Simulation summary

Calculations on O hopping between interstitial positions in beta-Si3N4 (P63/m) (path: the lowest for long-range travel along one line, charge -2) with r2SCAN (remark: a rival form or path lies close; it may have changed its form; not checked against measurements) yield a migration barrier at +2% biaxial strain in the (001) plane of 0.957 eV.

With r2SCAN, we obtain for Sn hopping between interstitial positions in 4H-SiC (P63mc) (path: the lowest for long-range travel within one plane, charge 0) (remark: depends on the cell's size; a rival form or path lies close; it may have changed its form; not checked against measurements) a migration barrier at +2% biaxial strain in the (001) plane of 2.953 eV.